First-principles data

r2SCAN meta-GGA run on O at an interstitial site in amorphous In-Ga-Zn oxide (In:Ga:Zn = 3:2:1 at. ratio), charge -2, as an oxide ion, with O bonded to Ga at 1.89 Å, Ga at 1.97 Å, In at 2.12 Å (remark: a learned potential made the glass) finished: harmonic frequency of the defect's highest localized mode with the host clamped = 555 cm^-1
r2SCAN meta-GGA run on Cl_i defect in amorphous Ga-Zn oxide, cation ratio Ga:Zn = 5:1, charge -1, as a chloride ion, with Cl bonded to Zn at 2.35 Å, Ga at 2.52 Å (remark: a learned potential made the glass) finished: harmonic frequency of the defect's highest localized mode with the host clamped = 257 cm^-1, atoms-in-molecules (AIM) charge on that chlorine atom = -0.68 e
r2SCAN meta-GGA run on one Cl atom replacing one O atom in amorphous Ga-Zn oxide (Ga:Zn atomic ratio 1:5), charge +1, as a chloride ion, with Cl bonded to Ga at 2.18 Å, Zn at 2.42 Å (remark: a learned potential made the glass) finished: harmonic frequency of the defect's highest localized mode with the host clamped = 346 cm^-1, atoms-in-molecules (AIM) charge on that chlorine atom = -0.63 e
r2SCAN meta-GGA run on F on O's site in amorphous In-Zn oxide (In:Zn = 1:5), charge +1, as a fluoride ion, with F bonded to Zn at 2.07 Å, In at 2.23 Å, Zn at 2.24 Å (remark: a learned potential made the glass) finished: harmonic frequency of the defect's highest localized mode with the host clamped = 301 cm^-1, atoms-in-molecules (AIM) charge on that fluorine atom = -0.80 e
r2SCAN meta-GGA run on chlorine incorporated in place of oxygen in a low-density amorphous InGaZnO4 network (mass density 5.53 g/cm³), charge +1, as a chloride ion, with Cl bonded to Zn at 2.26 Å, In at 2.63 Å, In at 2.83 Å (remark: a learned potential made the glass; a lower form of another sort isn't counted) finished: harmonic frequency of the defect's highest localized mode with the host clamped = 312 cm^-1, atoms-in-molecules (AIM) charge on that chlorine atom = -0.67 e